According to HSE06, Hg on Si's site in alpha-quartz SiO2 in P3221 (charge -1, spin 1/2, about C2 symmetry, nucleus: Hg with 4 O at 1.98 to 2.20 Å, part of the defect and with the most spin) (remark: the isotropic part lacks core polarization) has an isotropic ¹⁹⁹Hg hyperfine coupling a of 68.5 MHz and an anisotropic ¹⁹⁹Hg hyperfine constant b (A∥ = a + 2b) of 105 MHz.
According to PBEsol on HSE06 geometries, Hg on Ge's site in rutile GeO2 in P42/mnm (charge 0, spin 1, about D2h symmetry, nucleus: Hg with 6 O at 2.06 to 2.08 Å, part of the defect and with the most spin) (remark: the isotropic part lacks core polarization) has an isotropic ¹⁹⁹Hg hyperfine coupling a of -472 MHz and an anisotropic ¹⁹⁹Hg hyperfine constant b (A∥ = a + 2b) of -18.6 MHz.
According to PBEsol on HSE06 geometries, mercury substituting for silicon (Hg_Si) in beta-Si3N4 in P6_3/m, No. 176 (charge 0, spin 1, about Cs symmetry, nucleus: Hg with 4 N at 2.04 to 2.16 Å, part of the defect, 2.16 Å from the atom with the most spin) (remark: the isotropic part lacks core polarization) has an isotropic ¹⁹⁹Hg hyperfine coupling a of -202 MHz and an anisotropic ¹⁹⁹Hg hyperfine constant b (A∥ = a + 2b) of 36.5 MHz.